{"compound": "Cu3PAs", "space_group": "Pmm2", "method": "PET-OMat-S (machine-learned potential)", "lowest optical phonon at the zone centre (negative if imaginary) [cm⁻¹]": 75.56}
{"compound": "Al3PAs2", "space_group": "Imm2, No. 44", "system": "under an applied pressure of 1.5 GPa", "method": "PBEsol", "lowest optical phonon at the zone centre (negative if imaginary) [cm⁻¹]": 89.54}
{"compound": "HgZnSSe", "space_group": "P3m1, No. 156", "method": "RPBE", "lowest optical phonon at the zone centre (negative if imaginary) [cm⁻¹]": 35.99}
{"compound": "MgTiO3", "space_group": "P4mm, No. 99", "measured": "MgTiO3 (geikielite (hexagonal), R-3): refractive index = 2.19 (mean index)", "method": "PBEsol", "lowest optical phonon at the zone centre (negative if imaginary) [cm⁻¹]": 86.76, "mean electronic relative permittivity": 4.221, "long-wavelength refractive index (mean over directions)": 2.054}
{"compound": "HfWTi2Si4", "space_group": "Pm, No. 6", "method": "PET-MAD-S 1.6 (machine-learned potential)", "lowest optical phonon at the zone centre (negative if imaginary) [cm⁻¹]": 119.3}
{"compound": "SiO2", "space_group": "I41/amd, No. 141", "system": "-1.6% [100] uniaxial strain", "method": "BKS (force field)", "lowest optical phonon at the zone centre (negative if imaginary) [cm⁻¹]": 389.9}
{"compound": "HfZrO4", "space_group": "P-4m2, No. 115", "system": "biaxially strained by -0.75% in the (001) plane", "method": "LDA", "lowest optical phonon at the zone centre (negative if imaginary) [cm⁻¹]": 126.4}
{"compound": "La2ScAlO6", "space_group": "R-3, No. 148", "method": "SevenNet-l3i5+D3(BJ) (machine-learned potential)", "lowest optical phonon at the zone centre (negative if imaginary) [cm⁻¹]": 46.32}
{"compound": "γ''-FeN", "system": "+1.6% [110] uniaxial strain", "method": "optB88-vdW", "lowest optical phonon at the zone centre (negative if imaginary) [cm⁻¹]": 628.2}
{"compound": "AlBNAs", "space_group": "R3m", "system": "-0.75% biaxial strain in the (0001) plane", "method": "CHGNet 0.3.0 (machine-learned potential)", "lowest optical phonon at the zone centre (negative if imaginary) [cm⁻¹]": 137.4}
{"compound": "RbNiCl3", "space_group": "P63/mmc, No. 194", "system": "under biaxial strain of -3% in the (0001) plane, other dimensions fixed", "method": "PET-OMat-S (machine-learned potential)", "lowest optical phonon at the zone centre (negative if imaginary) [cm⁻¹]": 38.81}
{"compound": "SrLuAl4Ge4", "space_group": "P2/m, No. 10", "method": "PET-MAD-S 1.6 (machine-learned potential)", "lowest optical phonon at the zone centre (negative if imaginary) [cm⁻¹]": 75.39}
{"compound": "Co2PdGe", "space_group": "Fm-3m, No. 225", "method": "PBEsol", "lowest optical phonon at the zone centre (negative if imaginary) [cm⁻¹]": 151.3}
{"compound": "In5AlSb6", "space_group": "P3m1, No. 156", "method": "PBEsol", "lowest optical phonon at the zone centre (negative if imaginary) [cm⁻¹]": 22.58}
{"compound": "HfV5N6", "space_group": "P-6m2", "method": "PET-OMat-S (machine-learned potential)", "lowest optical phonon at the zone centre (negative if imaginary) [cm⁻¹]": 73.25}
{"compound": "Ga4TeSeS2", "space_group": "P3m1, No. 156", "method": "PET-OMAD-S+D3(BJ) (machine-learned potential)", "lowest optical phonon at the zone centre (negative if imaginary) [cm⁻¹]": 21.22}